DFT results

Al(C2H5)3Cl* → Al(C2H5)3* + Cl* on the Al-terminated θ-CuAl2(001) surface / rev-vdW-DF2 (remark: the saddle is mainly another motion than the bond's breaking) / Al–Cl distance in the transition state, breaking bond 3.38 Å / transition-state imaginary-mode wavenumber with immobile slab atoms, sign dropped 14 cm-1 / net charge on the adsorbate at the saddle point (Bader partitioning) -1.05 e / ZPE correction to the forward barrier -0.01 eV
Al(C2H5)2Cl(ads) → Al(C2H5)2(ads) + Cl(ads) on CoAl(110) with mixed Al/Co termination / rev-vdW-DF2 / Al–Cl distance in the transition state, breaking bond 2.50 Å / transition-state imaginary-mode wavenumber with immobile slab atoms, sign dropped 16 cm-1 / net charge on the adsorbate at the saddle point (Bader partitioning) -0.07 e / ZPE correction to the forward barrier 0.03 eV
Al(C2H5)3Cl(ads) → Al(C2H5)3(ads) + Cl(ads) on IrAl(110) with mixed Al/Ir termination / rev-vdW-DF2 / Al–Cl distance in the transition state, breaking bond 2.84 Å / transition-state imaginary-mode wavenumber with immobile slab atoms, sign dropped 61 cm-1 / net charge on the adsorbate at the saddle point (Bader partitioning) -0.07 e / ZPE correction to the forward barrier 0.00 eV
elementary step *Al(N(CH3)2)Cl → *Al(N(CH3)2) + *Cl on the Al termination of γ-TiAl(110) / rev-vdW-DF2 / Al–Cl distance in the transition state, breaking bond 3.62 Å / transition-state imaginary-mode wavenumber with immobile slab atoms, sign dropped 58 cm-1 / net charge on the adsorbate at the saddle point (Bader partitioning) -1.54 e / ZPE correction to the forward barrier -0.02 eV
Cl atom transfer from adsorbed Al(CH3)ClF to the Al-terminated RuAl(100) surface, leaving Al(CH3)F* / rev-vdW-DF2 / Al–Cl distance in the transition state, breaking bond 3.80 Å / transition-state imaginary-mode wavenumber with immobile slab atoms, sign dropped 17 cm-1 / net charge on the adsorbate at the saddle point (Bader partitioning) -0.52 e / ZPE correction to the forward barrier -0.02 eV
the reaction AlBrCl3* → AlBrCl2* + Cl* on Al/Sc-terminated Al3Sc(111) / rev-vdW-DF2 / Al–Cl distance in the transition state, breaking bond 2.36 Å / transition-state imaginary-mode wavenumber with immobile slab atoms, sign dropped 79 cm-1 / net charge on the adsorbate at the saddle point (Bader partitioning) -0.97 e / ZPE correction to the forward barrier -0.01 eV
Cl-transfer step from adsorbed AlCl3 to the Rh(211) surface, AlCl3* → AlCl2* + Cl* / rev-vdW-DF2 (remark: it probably has a faster way to split) / Al–Cl distance in the transition state, breaking bond 2.52 Å / transition-state imaginary-mode wavenumber with immobile slab atoms, sign dropped 64 cm-1 / net charge on the adsorbate at the saddle point (Bader partitioning) 0.27 e / ZPE correction to the forward barrier -0.01 eV
splitting of adsorbed Al(N(CH3)2)Cl2 into surface-bound Al(N(CH3)2)Cl and one chlorine adatom on the Al/Rh-terminated (110) face of RhAl / rev-vdW-DF2 / Al–Cl distance in the transition state, breaking bond 2.74 Å / transition-state imaginary-mode wavenumber with immobile slab atoms, sign dropped 77 cm-1 / net charge on the adsorbate at the saddle point (Bader partitioning) -0.26 e / ZPE correction to the forward barrier -0.02 eV
AlCl2I(ads) → AlClI(ads) + Cl(ads) on NiAl(110) with mixed Al/Ni termination / rev-vdW-DF2 / Al–Cl distance in the transition state, breaking bond 3.35 Å / transition-state imaginary-mode wavenumber with immobile slab atoms, sign dropped 69 cm-1 / net charge on the adsorbate at the saddle point (Bader partitioning) -0.30 e / ZPE correction to the forward barrier -0.01 eV
Cl transfer from adsorbed Al(N(CH3)2)3Cl to the Al-terminated Al3Ta(110) surface to leave adsorbed Al(N(CH3)2)3 / rev-vdW-DF2 / Al–Cl distance in the transition state, breaking bond 2.79 Å / transition-state imaginary-mode wavenumber with immobile slab atoms, sign dropped 75 cm-1 / net charge on the adsorbate at the saddle point (Bader partitioning) -1.26 e / ZPE correction to the forward barrier -0.05 eV
Cl-transfer step from adsorbed AlCl3 to the Cu(111) surface, AlCl3* → AlCl2* + Cl* / rev-vdW-DF2 / Al–Cl distance in the transition state, breaking bond 3.66 Å / transition-state imaginary-mode wavenumber with immobile slab atoms, sign dropped 23 cm-1 / net charge on the adsorbate at the saddle point (Bader partitioning) -0.19 e / ZPE correction to the forward barrier -0.01 eV